With LAK on r²SCAN geometries, we obtain for SnO2 (P42/mnm) with As on 2.08% of the Sn sites (5.7×10²⁰ cm⁻³) (periodic array of neutral dopants, at the undoped r2SCAN lattice, no spin-orbit coupling) (remark: not checked against measurements) a Fermi velocity relative to that of the undoped band, corrected for supercell zone folding of 0.95, a fraction of spectral weight remaining in the unfolded band at the Fermi surface (FS) of 80 %, an As contribution to the band at the Fermi level of 8.3 % and a fraction of the band on the replaced host atom prior to doping, at the Fermi surface of 1.2 %.
With TASK on r²SCAN geometries, we obtain for MgZnO₂ (Pmc2₁) with 12.5% Ga substitution for Mg (2.6×10²¹ cm⁻³) (ordered alloy, periodically repeated neutral dopants, lattice constants fixed at the undoped r2SCAN values, no SOC) (remark: not checked against measurements) a Fermi velocity relative to that of the undoped band, corrected for supercell zone folding of 1, a fraction of spectral weight remaining in the unfolded band at the Fermi surface (FS) of 90 %, a Ga contribution to the band at the Fermi level of 9.2 % and a fraction of the band on the replaced host atom prior to doping, at the Fermi surface of 0.8 %.
With LAK on r²SCAN geometries, we obtain for Br-doped wurtzite CdS (P6₃mc) with Br on 1.39% of the S sites (2.8×10²⁰ cm⁻³) (without spin-orbit coupling, r2SCAN+rVV10 cell size and shape kept as before doping, periodically spaced neutral dopants) (remark: not checked against measurements) a Fermi velocity relative to that of the undoped band, corrected for supercell zone folding of 0.99, a fraction of spectral weight remaining in the unfolded band at the Fermi surface (FS) of 99 %, a Br contribution to the band at the Fermi level of 0.7 % and a fraction of the band on the replaced host atom prior to doping, at the Fermi surface of 0.7 %.
With LAK on r²SCAN geometries, we obtain for In₂O₃ (cubic, Ia-3) with a substitutional Mo content of 4.8×10²⁰/cm³ (1.56% of In lattice sites) (neutral dopant in a periodic supercell, site coordinated by 6 O, undoped r2SCAN lattice parameters, site symmetry -3, without SOC) (remark: not checked against measurements; another form is close in energy, and other methods may prefer it; dopant states pin the Fermi level, so the carrier count is an estimate) a band velocity relative to the undoped band's (corrected for the array's band folding, conduction band, at the level that 0.5 electrons per dopant would reach) of 0.97, a spectral weight kept by the unfolded band (conduction band, at the level that 0.5 electrons per dopant would reach) of 95 %, a share of the band on Mo (conduction band, at the level that 0.5 electrons per dopant would reach) of 2.9 % and a share of the band on the replaced atom before doping (conduction band, at the level that 0.5 electrons per dopant would reach) of 1.0 %.
With LAK on r²SCAN geometries, we obtain for F-43m GaAs containing 3.4×10²⁰ cm⁻³ of Sn_As defects (1.56% of As sites) (neutral dopants in a periodic supercell, undoped r2SCAN lattice parameters, without SOC) (remark: not checked against measurements; its carriers are neither clearly free nor bound) a band velocity relative to the undoped band's, corrected for the dopant array's band folding, valence band, at the level one hole per dopant would reach of 0.84, a fraction of spectral weight preserved in the unfolded valence band at the energy that one hole per impurity atom would reach of 56 %, a valence-band weight on Sn at the depth one hole per dopant would empty the band to of 16 % and a valence-band character on the replaced host atom in the undoped crystal at the one-hole-per-dopant Fermi level of 1.1 %.
Calculations on F-43m GaP containing 3.9×10²⁰ cm⁻³ of Be_Ga defects (1.56% of Ga sites) (neutral dopants in a periodic supercell, undoped r2SCAN lattice parameters, without SOC) with TASK on r²SCAN geometries (remark: not checked against measurements) yield a Fermi velocity relative to that of the undoped band, corrected for supercell zone folding of 0.99, a fraction of spectral weight remaining in the unfolded band at the Fermi surface (FS) of 99 %, a Be contribution to the band at the Fermi level of 0.4 % and a fraction of the band on the replaced host atom prior to doping, at the Fermi surface of 0.4 %.
Calculations on F-43m GaP containing 7.7×10²⁰ cm⁻³ of Ge_P defects (3.12% of P sites) (neutral dopants in a periodic supercell, undoped r2SCAN lattice parameters, without SOC) with HSE06 on r²SCAN geometries (remark: not checked against measurements) yield a Fermi velocity relative to that of the undoped band, corrected for supercell zone folding of 1, a fraction of spectral weight remaining in the unfolded band at the Fermi surface (FS) of 72 %, a Ge contribution to the band at the Fermi level of 12 % and a fraction of the band on the replaced host atom prior to doping, at the Fermi surface of 2.3 %.
With HSE06 on r²SCAN geometries, we obtain for F-43m InSb containing 9.0×10²⁰ cm⁻³ of Si_Sb defects (6.25% of Sb sites) (without spin-orbit coupling, r2SCAN+rVV10 cell size and shape kept as before doping, periodically spaced neutral dopants) (remark: not checked against measurements) a Fermi velocity relative to that of the undoped band, corrected for supercell zone folding of 1, a fraction of spectral weight remaining in the unfolded band at the Fermi surface (FS) of 98 %, a Si contribution to the band at the Fermi level of 3.3 % and a fraction of the band on the replaced host atom prior to doping, at the Fermi surface of 4.9 %.
Calculations on InGaZnO₄:Pb (R3m, 25% substitution on the Zn site, [Pb] = 3.1×10²¹ cm⁻³) (crystalline, Ga and Zn in distinct layers, ordered neutral dopants, lattice constants fixed at pristine r2SCAN values, dopant site symmetry m, SOC neglected) with TASK on r²SCAN geometries (remark: not checked against measurements; the host is distorted throughout the cell) yield a v_doped/v_undoped (conduction band velocity, supercell folding corrected, at the filling level for one electron per dopant) of 0.86, a conduction-band spectral weight after unfolding, at the energy one electron per impurity atom would reach of 67 %, a proportion of conduction-band wavefunction weight on Pb sites at EF assuming one electron per dopant of 8.0 % and a fraction of the conduction band on the replaced host atom prior to doping, at the filling level for one electron per dopant of 1.9 %.
With TASK on r²SCAN geometries, we obtain for anatase TiO₂ (I41/amd) with Zr at 3.12% of the Ti positions and a dopant density of 9.1 × 10²⁰ /cm³ (neutral dopants in a periodic supercell, undoped r2SCAN lattice parameters, without SOC) (remark: not checked against measurements) a v_doped/v_undoped (conduction band velocity, supercell folding corrected, at the filling level for one electron per dopant) of 1, a conduction-band spectral weight after unfolding, at the energy one electron per impurity atom would reach of 96 %, a proportion of conduction-band wavefunction weight on Zr sites at EF assuming one electron per dopant of 0.4 % and a fraction of the conduction band on the replaced host atom prior to doping, at the filling level for one electron per dopant of 3.0 %.
Calculations on Zn₂SnO₄ (P₄₁₂₂) doped to 3.1×10²¹ cm⁻³ with Mo on the Zn sublattice (12.5% of sites) (charge-neutral periodic doping, site bonded to 6 oxygen atoms, cell fixed to the undoped r2SCAN lattice, no spin-orbit interaction) with LAK on r²SCAN geometries (remark: not checked against measurements) yield a Fermi velocity relative to that of the undoped band, corrected for supercell zone folding of 0.89, a fraction of spectral weight remaining in the unfolded band at the Fermi surface (FS) of 94 %, a Mo contribution to the band at the Fermi level of 3.2 % and a fraction of the band on the replaced host atom prior to doping, at the Fermi surface of 2.0 %.
Calculations on F-43m AlSb containing 5.4×10²⁰ cm⁻³ of Zn_Al defects (3.12% of Al sites) (without spin-orbit coupling, r2SCAN+rVV10 cell size and shape kept as before doping, periodically spaced neutral dopants) with HSE06 on r²SCAN geometries (remark: not checked against measurements) yield a Fermi velocity relative to that of the undoped band, corrected for supercell zone folding of 1.01, a fraction of spectral weight remaining in the unfolded band at the Fermi surface (FS) of 93 %, a Zn contribution to the band at the Fermi level of 1.7 % and a fraction of the band on the replaced host atom prior to doping, at the Fermi surface of 0.4 %.
Calculations on 2H-WSe2 (P63/mmc) with P on 1% of the Se sites (3.2×10²⁰ cm⁻³) (bulk layered crystal, periodic array of neutral dopants, at the undoped r2SCAN+rVV10 lattice, no spin-orbit coupling) with LAK on r²SCAN+rVV10 geometries (remark: not checked against measurements; the mass is rough, as the band is strongly mixed) yield a Fermi velocity relative to that of the undoped band, corrected for supercell zone folding of 0.91.
With TASK on r²SCAN geometries, we obtain for F-43m GaP containing 3.9×10²⁰ cm⁻³ of Mg_Ga defects (1.56% of Ga sites) (neutral dopants in a periodic supercell, undoped r2SCAN lattice parameters, without SOC) (remark: not checked against measurements) a Fermi velocity relative to that of the undoped band, corrected for supercell zone folding of 0.94, a fraction of spectral weight remaining in the unfolded band at the Fermi surface (FS) of 94 %, a Mg contribution to the band at the Fermi level of 0.4 % and a fraction of the band on the replaced host atom prior to doping, at the Fermi surface of 0.4 %.
Calculations on F-43m BAs containing 5.7×10²⁰ cm⁻³ of Te_As defects (1.56% of As sites) (neutral dopants in a periodic supercell, undoped r2SCAN lattice parameters, without SOC) with HSE06 on r²SCAN geometries (remark: not checked against measurements) yield a Fermi velocity relative to that of the undoped band, corrected for supercell zone folding of 1, a fraction of spectral weight remaining in the unfolded band at the Fermi surface (FS) of 96 %, a Te contribution to the band at the Fermi level of 4.6 % and a fraction of the band on the replaced host atom prior to doping, at the Fermi surface of 0.9 %.
Calculations on crystalline InGaZnO₄ (R3m) containing 7.7×10²⁰ cm⁻³ of substitutional Sr on 6.25% of the Zn positions (crystalline, Ga and Zn in distinct layers, ordered neutral dopants, lattice constants fixed at pristine r2SCAN values, dopant site symmetry m, SOC neglected) with TASK on r²SCAN geometries (remark: not checked against measurements) yield a v_doped/v_undoped (conduction band velocity, supercell folding corrected, at the filling level for one electron per dopant) of 0.99, a conduction-band spectral weight after unfolding, at the energy one electron per impurity atom would reach of 98 %, a proportion of conduction-band wavefunction weight on Sr sites at EF assuming one electron per dopant of 0.2 % and a fraction of the conduction band on the replaced host atom prior to doping, at the filling level for one electron per dopant of 0.5 %.
With r2SCAN meta-GGA, we obtain for InGaZnO₄:B (R3m, 11.1% substitution on the Zn site, [B] = 1.4×10²¹ cm⁻³) (crystalline, Ga and Zn in distinct layers, ordered neutral dopants, lattice constants fixed at pristine r2SCAN values, dopant site symmetry m, SOC neglected) (remark: not checked against measurements; another form is close in energy, and other methods may prefer it) a Fermi velocity relative to that of the undoped band, corrected for supercell zone folding of 0.98, a fraction of spectral weight remaining in the unfolded band at the Fermi surface (FS) of 94 %, a B contribution to the band at the Fermi level of 0.4 % and a fraction of the band on the replaced host atom prior to doping, at the Fermi surface of 0.8 %.
Calculations on germanium (space group Fd-3m) substitutionally doped with vanadium to 6.8×10²⁰ atoms/cm³ (1.56 atomic percent) (non-SOC calculation, ordered array of neutral impurities, host at its undoped r2SCAN lattice constants, conduction band edge defined at L) with r2SCAN meta-GGA (remark: not checked against measurements) yield a Fermi velocity relative to that of the undoped band, corrected for supercell zone folding of 0.79, a fraction of spectral weight remaining in the unfolded band at the Fermi surface (FS) of 81 %, a V contribution to the band at the Fermi level of 12 % and a fraction of the band on the replaced host atom prior to doping, at the Fermi surface of 1.6 %.
With r2SCAN meta-GGA, we obtain for F-43m InAs containing 5.6×10²⁰ cm⁻³ of Mn_In defects (3.12% of In sites) (without spin-orbit coupling, r2SCAN+rVV10 cell size and shape kept as before doping, periodically spaced neutral dopants) (remark: not checked against measurements) a Fermi velocity relative to that of the undoped band, corrected for supercell zone folding of 0.96, a fraction of spectral weight remaining in the unfolded band at the Fermi surface (FS) of 83 %, a Mn contribution to the band at the Fermi level of 7.4 % and a fraction of the band on the replaced host atom prior to doping, at the Fermi surface of 0.8 %.
With TASK on r²SCAN geometries, we obtain for F-43m BAs containing 5.7×10²⁰ cm⁻³ of C_As defects (1.56% of As sites) (neutral dopants in a periodic supercell, undoped r2SCAN lattice parameters, without SOC) (remark: not checked against measurements) a Fermi velocity relative to that of the undoped band, corrected for supercell zone folding of 0.99, a fraction of spectral weight remaining in the unfolded band at the Fermi surface (FS) of 98 %, a C contribution to the band at the Fermi level of 1.1 % and a fraction of the band on the replaced host atom prior to doping, at the Fermi surface of 0.9 %.
With LAK on r²SCAN geometries, we obtain for the F-43m phase of BP with Te-for-P substitution at 3.12% of the P positions (doping level 1.3×10²¹ cm⁻³) (neutral dopants in a periodic supercell, undoped r2SCAN lattice parameters, without SOC) (remark: not checked against measurements) a Fermi velocity relative to that of the undoped band, corrected for supercell zone folding of 0.99, a fraction of spectral weight remaining in the unfolded band at the Fermi surface (FS) of 97 %, a Te contribution to the band at the Fermi level of 5.8 % and a fraction of the band on the replaced host atom prior to doping, at the Fermi surface of 2.0 %.
With r2SCAN meta-GGA, we obtain for CdTe (F-43m) with Sb on 6.25% of the Te sites (9.0×10²⁰ cm⁻³) (periodic array of neutral dopants, at the undoped r2SCAN+rVV10 lattice, no spin-orbit coupling) (remark: not checked against measurements; the mass is rough, as the band is strongly mixed) a Fermi velocity relative to that of the undoped band, corrected for supercell zone folding of 1.03.
With LAK on r²SCAN geometries, we obtain for ZnSe (F-43m) with P on 3.12% of the Se sites (6.9×10²⁰ cm⁻³) (periodic array of neutral dopants, at the undoped r2SCAN lattice, no spin-orbit coupling) (remark: not checked against measurements) a Fermi velocity relative to that of the undoped band, corrected for supercell zone folding of 0.97, a fraction of spectral weight remaining in the unfolded band at the Fermi surface (FS) of 77 %, a P contribution to the band at the Fermi level of 12 % and a fraction of the band on the replaced host atom prior to doping, at the Fermi surface of 2.4 %.
Calculations on the F-43m phase of AlP with C-for-Al substitution at 6.25% of the Al positions (doping level 1.5×10²¹ cm⁻³) (neutral dopants in a periodic supercell, undoped r2SCAN lattice parameters, without SOC) with LAK on r²SCAN geometries (remark: not checked against measurements) yield a v_doped/v_undoped (conduction band velocity, supercell folding corrected, at the filling level for one electron per dopant) of 0.80, a conduction-band spectral weight after unfolding, at the energy one electron per impurity atom would reach of 63 %, a proportion of conduction-band wavefunction weight on C sites at EF assuming one electron per dopant of 14 % and a fraction of the conduction band on the replaced host atom prior to doping, at the filling level for one electron per dopant of 3.6 %.